Computed values

When Be on W's site in W in Pm-3n (the lowest of the inequivalent sites) is calculated with r2SCAN (remark: not checked against measurements), the solution energy (against bulk Be) is 1.03 eV.

When the ligand transfer F* + SnCl4 → Cl* + SnFCl3, which hands Cl to a top In atom (originally bonded to 3 O and 3 F) on fluorinated bixbyite In2O3(111), with 3.4 F per nm² (1.78 nm² cell) is calculated with RPBE//r²SCAN+rVV10 (remark: r2SCAN+rVV10 missed its lab check on barriers; a higher saddle may lie on the way; the barrier may be largely the molecule's release from another site; the reagent may bind far more strongly at the surface's O), the activation barrier (from the adsorbed state) is 1.04 eV and the overall barrier (largest rise from any state to a later one, desorption included) is 1.17 eV.